{"compound": "SbP2O6F", "space_group": "C2/c", "method": "r2SCAN", "n-type DOS effective mass [m₀]": 6.5, "electron effective density of states (Nc) at 300 K [cm^-3]": 4.2e+20, "energy separation to the next conduction band [eV]": 0.00, "effective mass of holes [m₀]": 2.0, "effective hole mass for density of states calculations [m₀]": 4.0, "effective valence band density of states (300 K) [cm^-3]": 2e+20}
{"compound": "FrMgPO4·6H2O", "space_group": "F-43m, #216", "method": "r2SCAN", "n-type DOS effective mass [m₀]": 0.48, "electron effective density of states (Nc) at 300 K [cm^-3]": 8.3e+18, "energy separation to the next conduction band [eV]": 2.57, "effective mass of holes [m₀]": 4.6, "effective hole mass for density of states calculations [m₀]": 12, "effective valence band density of states (300 K) [cm^-3]": 1.1e+21}
{"compound": "CaSn2O5", "space_group": "Cmcm", "method": "r2SCAN", "n-type DOS effective mass [m₀]": 0.30, "electron effective density of states (Nc) at 300 K [cm^-3]": 4.2e+18, "energy separation to the next conduction band [eV]": 1.86, "effective mass of holes [m₀]": 4.1, "effective hole mass for density of states calculations [m₀]": 8.6, "effective valence band density of states (300 K) [cm^-3]": 6.3e+20}
{"compound": "Fe2Pr2O3Se2", "space_group": "I4/mmm, #139", "method": "r2SCAN", "n-type DOS effective mass [m₀]": 11, "electron effective density of states (Nc) at 300 K [cm^-3]": 9.3e+20, "energy offset of the next same-spin conduction band [eV]": 0.43, "effective mass of holes [m₀]": 5.8, "effective hole mass for density of states calculations [m₀]": 6.8, "effective valence band density of states (300 K) [cm^-3]": 4.4e+20}
{"compound": "alpha-ZnP2O6", "method": "r2SCAN", "n-type DOS effective mass [m₀]": 0.47, "electron effective density of states (Nc) at 300 K [cm^-3]": 8.2e+18, "energy separation to the next conduction band [eV]": 1.82, "effective mass of holes [m₀]": 4.7, "effective hole mass for density of states calculations [m₀]": 7.7, "effective valence band density of states (300 K) [cm^-3]": 5.4e+20}
{"compound": "VNiK2Se4", "space_group": "Fddd, #70", "method": "r2SCAN+rVV10", "n-type DOS effective mass [m₀]": 6.3, "electron effective density of states (Nc) at 300 K [cm^-3]": 4e+20, "energy offset of the next same-spin conduction band [eV]": 0.41, "effective mass of holes [m₀]": 5.0, "effective hole mass for density of states calculations [m₀]": 7.2, "effective valence band density of states (300 K) [cm^-3]": 4.9e+20}
{"compound": "NpBaLiTe3", "space_group": "Cmcm, #63", "method": "r2SCAN+rVV10", "n-type DOS effective mass [m₀]": 0.50, "electron effective density of states (Nc) at 300 K [cm^-3]": 8.8e+18, "energy offset of the next same-spin conduction band [eV]": 0.32, "effective mass of holes [m₀]": 1.6, "effective hole mass for density of states calculations [m₀]": 1.3, "effective valence band density of states (300 K) [cm^-3]": 3.7e+19}
{"compound": "(NH4)2In2B2P4O16(OH)2", "space_group": "P-1", "method": "r2SCAN", "n-type DOS effective mass [m₀]": 0.61, "electron effective density of states (Nc) at 300 K [cm^-3]": 1.2e+19, "energy separation to the next conduction band [eV]": 1.17, "effective mass of holes [m₀]": 6.6, "effective hole mass for density of states calculations [m₀]": 8.3, "effective valence band density of states (300 K) [cm^-3]": 6e+20}
{"compound": "AuI3", "space_group": "P-1, #2", "method": "r2SCAN+rVV10", "n-type DOS effective mass [m₀]": 2.2, "electron effective density of states (Nc) at 300 K [cm^-3]": 8.1e+19, "energy separation to the next conduction band [eV]": 0.54, "effective mass of holes [m₀]": 0.45, "effective hole mass for density of states calculations [m₀]": 2.2, "effective valence band density of states (300 K) [cm^-3]": 8.4e+19}
{"compound": "ZnCd2MgSe4", "space_group": "I-4, #82", "method": "r2SCAN+rVV10", "n-type DOS effective mass [m₀]": 0.14, "electron effective density of states (Nc) at 300 K [cm^-3]": 1.4e+18, "energy separation to the next conduction band [eV]": 1.64, "effective mass of holes [m₀]": 0.86, "effective hole mass for density of states calculations [m₀]": 1.9, "effective valence band density of states (300 K) [cm^-3]": 6.5e+19}
{"compound": "NpOF", "space_group": "Pmmn", "method": "r2SCAN", "n-type DOS effective mass [m₀]": 6.9, "electron effective density of states (Nc) at 300 K [cm^-3]": 4.5e+20, "energy offset of the next same-spin conduction band [eV]": 0.19, "effective mass of holes [m₀]": 23, "effective hole mass for density of states calculations [m₀]": 24, "effective valence band density of states (300 K) [cm^-3]": 3e+21}
{"compound": "Ni5Ta3Sb5", "space_group": "C2, #5", "method": "r2SCAN", "n-type DOS effective mass [m₀]": 1.8, "electron effective density of states (Nc) at 300 K [cm^-3]": 6e+19, "energy separation to the next conduction band [eV]": 0.09, "effective mass of holes [m₀]": 1.2, "effective hole mass for density of states calculations [m₀]": 2.2, "effective valence band density of states (300 K) [cm^-3]": 8.4e+19}